DFT results

According to HSE06 on r2SCAN geometries, an O atom (neighbours Zn at 1.99 Å (which has 4 O), In at 2.06 Å (5 O), In at 2.18 Å (6 O); 2.84 Å from the defect) at an O vacancy holding one H (charge -1; as H on metal; the missing O was bonded to 2 In and 2 Zn; nearest metals Zn at 1.5 Å, In at 2.1 Å, In at 2.2 Å, Zn at 2.4 Å and In at 3.4 Å) in amorphous In-Ga-Zn oxide (In:Ga:Zn = 2:1:1) (remark: such values missed their lab check; a learned potential made the glass; it may ionize in a larger cell; metals trap two of the electrons, and in HSE06 such forms are almost never as stable as charge +1; the sign means little, as η is near 1) has a ¹⁷O quadrupole coupling constant (C_Q) of -5.63 MHz and a η (EFG) of 0.98.
At the HSE06 ΔSCF on r2SCAN geometries level, a defect pair of a missing N atom and a C-on-Si substitution (v_N–C_Si) in β-silicon nitride (charge -1, on the N site with 3 Si at 1.73 to 1.74 Å, atom: C with 3 N at 1.55 to 1.56 Å, part of the defect) (remark: such values missed their lab check) shows a C 1s binding energy minus that of carbon substituting for silicon in charge state 0 of -4.51 eV.
According to r2SCAN on r2SCAN+rVV10 geometries, a C atom (in a molecule with no bond to the surface; bonded to H, 2 C and Zr; one of 5 alike) of intact adsorbed ZrCp(NMe2)3 on a-SiO2 with OH coverage of 4.1 nm⁻² (adsorption density 0.69 nm⁻²) (remark: one small patch, and a learned potential made the glass; the surface is metastable, as it has a lower form; at best metastable, as a reacted form is lower) has a Bader atomic charge q(C) in the electronic ground state of -0.14 e, a net Bader charge of the core-ionized carbon atom, core-hole charge included of -1.26 e, a number of electrons gained by the adsorbate on core-hole formation from Bader analysis, which overestimates the charge transfer of 0.06 and a range of initial-state C 1s core-level shifts among like atoms (max − min) of 0.07 eV.
At the r2SCAN+rVV10 level, Ru-for-W substitution in a freestanding 2H-phase WSe2 monolayer (remark: a lower bound, as the guest's own compounds aren't counted; not checked against measurements) shows an E_f(q = 0), W-rich, μ_Ru = μ(hcp Ru) of 2.01 eV and an E_f(q = 0), Se-rich, μ_Ru = μ(hcp Ru) of 0.39 eV.
At the r2SCAN on r2SCAN+rVV10 geometries level, an N atom (in C8H25N4Ti, which has no bond to the surface; bonded to 2 C and Ti; one of 3 alike) of reacted Ti(NMe2)4 (turned into C8H25N4Ti (with H from the slab, with no bond to the surface)) on Ru(0001)-(1×1)-H with H in all fcc hollows (adsorption density 0.99 nm⁻²) (remark: other products may be lower; the hole is probably overscreened in this small cell; a charge-transfer final state, so the main line may lie higher) shows a net Bader charge of the core-ionized nitrogen atom, core-hole charge included of -1.21 e and a number of electrons gained by the adsorbate on core-hole formation from Bader analysis, which overestimates the charge transfer of 0.75.
According to r2SCAN+rVV10 on rev-vdW-DF2 geometries, an ordered monolayer of the sulfonic acid C4H10O3S (R-SO3H → RSO3* + H*, R = butyl, H* on a surface anion) on clean (-111) surface of monoclinic HfO2 (surface density 4.58 molecules per nm², 2 in each cell) (remark: this kind of calculation missed its lab check; such changes were mostly too negative) has a work function change upon coating (vacuum level shift, no band bending) of -1.06 eV.
At the r2SCAN+rVV10 level, one H2 molecule in non-crystalline TiSi2O6 (remark: not checked against measurements; a learned potential made the glass; in some cells counted from a lower form of the glass) shows a median over 5 cells of the minimum solution energy (relative to the free gas, negative if bound) of -0.14 eV and a median solution energy over 5 cells with zero-point correction (most favourable site in each, relative to the free gas, negative if bound) of -0.09 eV.
According to RPBE on r2SCAN+rVV10 geometries, Au single atom on pristine 1H-phase WS2 monolayer, free-standing (remark: not checked against measurements) has a ΔE‡ for passage through the sheet, relative to the landing site of 7.98 eV.
At the rev-vdW-DF2 level, Ni-terminated δ-Ni2Si(100) with B substituted for one Si atom 3.1 Å below the surface (indexed with b < a < c) (remark: this method missed its lab check on pure metals) shows a segregation energy relative to the equivalent site 3.5 Å below the surface (negative if this site is favored) of 0.06 eV.
At the one-shot HSE06 on r2SCAN+rVV10 orbitals and geometries level, a freestanding (111)-oriented ZrO2 thin film 2 cation layers thick, cut from the ferroelectric orthorhombic Pca2_1 phase (polar c axis, 1×2 supercell, 1 O²⁻ added to the positive surface and as many removed from the negative surface per 92 Å² cell, surfaces labeled by the as-cut polarization) (remark: not checked against measurements) shows a bulk energy of the parent phase with respect to monoclinic P21/c bulk of 62.4 meV per cation.
At the CCSD(T)//PBE0-D3(BJ) level, the gas-phase reaction SiH2F2 → SiHF2 + H (remark: not checked against measurements) shows a 298 K enthalpy of reaction of 405.6 kJ/mol.
According to B2GP-PLYP-D3(BJ)//ωB97X-D3(BJ), dissociative electron attachment to gas-phase Fe(CO)3(NH3) producing Fe(CO)3⁻ and NH3 (remark: not checked against measurements; spin-contaminated; a ground state's spin is unsure) has a thermochemical reaction threshold ΔE(0 K) of -0.63 eV.
According to RPBE//rev-vdW-DF2, the reaction cyclo[C(CH2)CHCHCHCH]* + O* → cyclo[C(CH2)CCHCHCH]* + OH* on Pt(111) has an activation barrier from reactants adsorbed at infinite separation of 1.50 eV.
At the ωB97X-D3(BJ) level, gaseous MoCl4(NEt2) (name: tetrachloro(diethylamido)molybdenum) shows a highest Cl Hirshfeld spin population of 0.07 and a Hirshfeld spin population on the NEt2 ligand of -0.06.
At the PBEsol level, beta-gallium oxide (No. 12) (fourfold-coordinated O site) shows a d(O–Ga) to the closest Ga atom of 1.87 Å, an O–Ga stretching force constant for the nearest Ga atom of 9.6 eV/Å², a distance between O and its 2nd closest neighboring Ga atom of 2.02 Å, a k_stretch(O–Ga) for the 2nd closest Ga atom to O of 3.2 eV/Å², an oxygen–gallium separation for the 3rd to 4th closest neighbouring gallium atoms of 2.08 Å and an O–Ga stretching force constant for the 3rd to 4th nearest Ga atoms of 1.2 eV/Å².
At the ωB97M-V/SMD//B3LYP-D4 level, Si–O bond rupture by aqueous OH⁻ attack on borosilicate glass modeled as the SiF3–OB(OH)3⁻ cluster (3 additional H2O treated explicitly, etchant at 1 mol dm⁻³, associative route as a second alternative to the lowest found) (remark: this method missed its lab check; continuum solvation is poor at so high a charge) shows a Δ‡G at 25 °C (greatest increase from the reactants or any preceding local minimum) of 65.1 kJ/mol.
According to RPBE on r2SCAN+rVV10 geometries, Zn single atom on pristine 2D hexagonal bilayer SiO2, free-standing (remark: the same calculation in r2SCAN+rVV10 missed its lab check) has an adsorption energy at the most stable site, relative to the isolated atom (positive = bound) of -0.12 eV and an ETS − E_free atom for penetration through the sheet of 1.77 eV.
According to transition-state theory on r2SCAN+rVV10, the reaction Hf(OtBu)4 → C16H35HfO4* + H* (by C-H scission; Hf(OtBu)4 = tetrakis(tert-butoxo)hafnium) on bare TiSi2(001) in the C54 phase (at a gas pressure of 10 Pa, in a 1.57 nm² simulation cell) (remark: this method missed its lab check on sticking probabilities; assumes that the H is carried off; the slab has a lower form; with estimated vibrations) has a base-10 logarithm of the per-site net rate in s⁻¹ at 150 °C, assuming no competing reactions of 3.5, a base-10 logarithm of the per-site net rate in s⁻¹ at 250 °C, assuming no competing reactions of 4.0, a base-10 logarithm of the per-site net rate in s⁻¹ at 350 °C, assuming no competing reactions of 4.0 and a base-10 logarithm of the per-site net rate in s⁻¹ at 450 °C, assuming no competing reactions of 4.0.
At the r2SCAN+rVV10 level, a ferroelectric Pca2_1 ZrO2(001) film sandwiched between Ta-terminated TaC(111) electrodes under short-circuit conditions (8 cation planes thick, rock-salt TaC strained to fit the film, abrupt single-domain model, polarization counted from cubic fluorite, at the interface that the polarization points away from) (remark: not checked against measurements) shows a height of the first electrode layer above the film's outermost cations of 2.94 Å, an electrode rumpling (first atomic layer) of 0.14 Å, an area-normalized Bader charge of the adjacent half-electrode of 5.12 e/nm², an average Bader charge per O atom in the film's outermost O layer of -1.35 e and a max. height of film O above the film's terminating cation layer of 1.64 Å.
According to r2SCAN + transition-state theory with a kT/h prefactor, V_N near the Si3N4/GaN interface on the polar faces of GaN (1.5 Å into the amorphous Si3N4 from interface 1, the Ga face, (0001), of GaN against Si3N4, total charge +2, reaction: H in the N vacancy → the vacancy + H on a nearby anion) (remark: one path at one site in one model; not checked against measurements) has a log10 of the ZPE-corrected forward rate constant in s⁻¹ at 125 °C of -3.3, a log10 of the ZPE-corrected forward rate constant in s⁻¹ at 400 °C of 3.6, a base-10 logarithm of the reverse rate constant (s⁻¹) including zero-point energy at 125 °C of -11.8 and a base-10 logarithm of the reverse rate constant (s⁻¹) including zero-point energy at 400 °C of -1.4.
According to RPBE + a wind-force scattering model, the jump of one host Ca atom into a neighboring Ca vacancy in CaSi2 (R-3m) (3.87 Å jump with fractional vector 0, 1, 0) (remark: the same calculation in r2SCAN missed its lab check; the scattering model may not suit this case; may be far off, as the crystal has few carriers) has a wind effective charge–resistivity product K for current along the hop direction (negative if the atom is pushed with the electrons) of 46 μΩ·cm.
At the binary-encounter-Bethe (BEB) theory on Hartree-Fock orbitals with an ωB97M-V threshold level, gaseous ZnMe(nPr) (name: methyl(propyl)zinc) (remark: not checked against measurements) shows a Maxwellian EII rate coefficient at kT_e = 2 eV of 3.6e-16 m³/s, a Maxwellian EII rate coefficient at kT_e = 3 eV of 2.8e-15 m³/s, a Maxwellian EII rate coefficient at kT_e = 5 eV of 1.8e-14 m³/s and a Maxwellian EII rate coefficient at kT_e = 10 eV of 9.6e-14 m³/s.
According to rev-vdW-DF2, SiH4 adsorbed on W(110) (remark: this method missed its lab check) has an adsorption energy (negative values indicate binding) of -2.69 eV.
At the HSE06//r2SCAN+rVV10 level, the reaction H(surface) + HCl(g) → Cl(surface) + H2(g) on Si0.5Ge0.5(100)(2×1) with one H per dimer atom, after H-to-Cl exchange of 0.8 H/nm² (1.23 nm² slab cell) (remark: r2SCAN+rVV10 missed its lab check on metals; one random arrangement of the alloy) shows a coverage-averaged reaction energy, 0 → this coverage of -0.67 eV.
At the ωB97X-D3(BJ) level, the reaction of HfCl4 with N2H4 to form Hf(NH2NH)Cl3 and HCl in the gas phase shows a 298 K reaction entropy at 1 bar of -7.3 J/(mol K) and a ZPE contribution to the enthalpy of reaction of -11.5 kJ/mol.
At the HSE06 on r2SCAN+rVV10 geometries level, Ti-alloyed polar Pca2₁ Hf0.5Zr0.5O2 with Ti on 6.25% of cation sites (zero pressure, one Hf15Zr15Ti2O64 SQS) (remark: not checked against measurements) shows a calculated bandgap energy (counting any defect levels) of 4.68 eV.
At the CCSD(T)//ωB97X-D3(BJ) level, gaseous Cl2O (name: dichlorine monoxide) (remark: not checked against measurements) shows a vertical ionization energy of 10.91 eV, an E(neutral) − E(anion) with both at the neutral equilibrium geometry of 0.95 eV, an adiabatic electron affinity (anion strongly elongated) of 2.40 eV and a vertical detachment energy of the anion (strongly elongated geometry) of 3.68 eV.
According to scalar-relativistic MP2, an isolated Nb⁰–Re⁰ atom pair (lowest-energy state found, zero impact parameter, as a function of c.m. collision energy) (remark: not checked against measurements; lacks spin-orbit coupling, which matters here; less sure, as one determinant describes the pair poorly; far from CCSD(T), as second order isn't enough) has a minimum internuclear distance at a collision energy of 1 eV of 1.555 Å, a minimum internuclear distance at a collision energy of 3 eV of 1.535 Å, a minimum internuclear distance at a collision energy of 10 eV of 1.472 Å and a minimum internuclear distance at a collision energy of 30 eV of 1.343 Å.
At the ωB97M-V//ωB97X-D3(BJ) level, the gas-phase dissociation Mg(OH)(OiPr)⁺ → Mg(OH)⁺ + OiPr (remark: not checked against measurements) shows a reaction energy for dissociation at 0 K of 2.57 eV.
At the PBE0-D3(BJ)//ωB97X-D3(BJ) level, the gas-phase dissociative ionization e⁻ + GeH(NMe2) → GeH⁺ + NMe2 + 2 e⁻ (remark: not checked against measurements) shows a thermochemical reaction threshold ΔE(0 K) of 11.07 eV.
At the scalar-relativistic LDA level, an isolated pair of neutral Ga and Zr atoms (lowest electronic state found, relative to the separate atoms) (remark: not checked against measurements) shows a pair potential V(r) at r = 1.3 Å of 37.14 eV, a pair potential V(r) at r = 1.4 Å of 23.90 eV, a pair potential V(r) at r = 1.5 Å of 15.00 eV, a pair potential V(r) at r = 1.6 Å of 9.004 eV, a pair potential V(r) at r = 1.8 Å of 2.324 eV and a pair potential V(r) at r = 2 Å of -0.565 eV.
According to BEEF-vdW on rev-vdW-DF2 geometries, an ordered monolayer of the aminosilane C12H29NSi (O-H* + R-SiMe2(NMe2) → O-SiMe2R* + HNMe2, R = octyl) on hydroxylated α-Al2O3(0001), with 15.3 bridging OH per nm² (3.41 molecules per nm², 2 per cell) (remark: not checked against measurements) has an average reaction energy per adsorbate (uncoated surface and gas as reference, negative = favourable) of 0.65 eV.